First-principles data

Zn4Fe4N7 [F-43m] / the learned potential PET-OMATPES, at its own relaxed structure and not DFT's / MLIP-relaxed volume 10.82 A^3/atom / E_f (MLIP energies, MLIP-relaxed geometries) 0.102 eV per atom / MLIP energy above competing phases (MLIP-relaxed structures) 118 meV atom⁻¹